Computed values

Q: What does rev-vdW-DF2 give for atomic B adsorbed on Mo(110) precovered with 8.0 O per nm² (1.12 nm² cell)?
A: The shortest B–Mo bond length between adsorbate and surface is 2.04 angstrom.